Simulation summary

1. gas-phase ion-pair formation e⁻ + Al(MeCp)Me → AlMe⁺ + MeCp⁻ + e⁻: ωB97M-V//ωB97X-D3(BJ) (remark: not checked against measurements) thermochemical threshold energy at 0 K 7.98 eV
2. hydrolytic cleavage of Ge–H by liquid water in the GeH(SiH₃)₂–H cluster representing SiGe, microsolvated by 3 additional waters, in pure water, direct adduct-free channel: r2SCAN-D4/SMD//B3LYP-D4 (remark: this method missed its lab check) Gibbs energy of the reactant complex relative to the separated reactants (25 °C) 21.0 kJ/mol, Gibbs energy of the transition state relative to the separated reactants (Ge-O forms, Ge-H breaks and 4 H transfers, 25 °C) 167.7 kJ/mol, Gibbs energy of the product complex relative to the separated reactants (25 °C) 24.6 kJ/mol
3. H-occupied O vacancy in amorphous In-Zn oxide with In:Zn = 1:3, Fermi level at Ec, μ referenced to ½E[O₂] and ½E[H₂]: HISS (remark: a learned potential made the glass; not checked against measurements; some of its traps are shallow in r2SCAN, and may ionise in a larger cell) standard deviation over sites of the formation energy (charge -1) 0.38 eV
4. alpha-quartz SiO2 (space group P3221), interstitial Na, charge +1, atom: Si with 4 O at 1.59 to 1.64 Å, 2.9 Å from the defect: HSE06 ΔSCF on r2SCAN geometries (remark: such values missed their lab check; the frozen core may make Si's shifts 10 to 20% too large) core-level Si 2p binding-energy shift (relative to the perfect crystal) 1.12 eV
5. single Sc atom on a freestanding 1L graphene sheet with no defects, where the adatom comes to rest: r2SCAN+rVV10 (remark: this method missed its lab check) distance from the sheet's mid-plane 1.96 Å
6. dissociation of adsorbed SiCl₄ into adsorbed SiCl₃ and Cl on Rh(111): optB88-vdW//rev-vdW-DF2 (remark: the same calculation in rev-vdW-DF2 missed its lab check; the saddle is mainly another motion than the bond's breaking) activation barrier from the adsorbed reactant 0.38 eV, energy of the transition state relative to the gas-phase reactant -0.27 eV
7. bare Ru(0001) versus amorphous SiO2 with 4.1 OH per nm², initial uptake of pentakis(dimethylamido)tantalum after the inhibitor aniline (100 Pa; a full layer wherever it stays), precursor at 10 Pa: transition-state theory on r2SCAN+rVV10 (no better than guessing on published processes) (remark: this method missed its lab check on sticking probabilities; first steps on ideal surfaces, not a film's selectivity; one patch of a glass that a learned potential made; the slab has a lower form; this approach missed its lab check on selectivity; uptake on Ru(0001) may be too high) log10 of the uptake rate on Ru(0001) over that on SiO2 (150 °C) -3.9, log10 of the uptake rate on Ru(0001) over that on SiO2 (250 °C) -5.1, log10 of the uptake rate on Ru(0001) over that on SiO2 (350 °C) -5.9
8. NHNH adsorbed on Ru(0001): rev-vdW-DF2 (remark: this method missed its lab check on binding energies) harmonic free energy of adsorption at 10 Pa (200 °C) -1.30 eV, harmonic free energy of adsorption at 10 Pa (300 °C) -1.03 eV, harmonic free energy of adsorption at 10 Pa (400 °C) -0.77 eV
9. amorphous 1:3:6 indium-gallium-zinc oxide, Zn atom (bonded to 4 O; 2.40 Å from the defect) at interstitial H (charge -1; as a hydroxyl; nearest metals Ga at 2.3 Å, Zn at 2.4 Å, Zn at 2.7 Å, Zn at 2.8 Å and In at 3.0 Å): r²SCAN (remark: such values missed their lab check; a learned potential made the glass; metals trap two of the electrons, and in HSE06 such forms are almost never as stable as charge +1) quadrupole coupling C_Q of ⁶⁷Zn -29.3 MHz, field-gradient asymmetry η 0.43
10. the aqueous cleavage of the Si-N bond of Si(NH2)2F-NHSiH3 (a cluster model of silicon nitride) by acid hydrolysis with H3O⁺, 4 further explicit waters, etchant at 1 mol/L, associative path: LC-ωPBE-D3(BJ)/SMD//B3LYP-D4 (remark: this method missed its lab check) Gibbs energy of the product complex relative to the separated reactants (25 °C) -106.7 kJ/mol
11. the gas-phase ion-pair formation e⁻ + HiPr-amd → (CH3)2CHNC(CH3)NH⁻ + iPr⁺ + e⁻, parent molecule: N,N'-diisopropylacetamidine: r2SCAN-D4//ωB97X-D3(BJ) (remark: not checked against measurements) thermochemical threshold energy at 0 K 8.57 eV
12. dissociation of adsorbed CH₃CC into adsorbed CH₂CC and H on Mo(111): RPBE//rev-vdW-DF2 (remark: not checked against measurements) reaction energy (each species adsorbed separately) -0.35 eV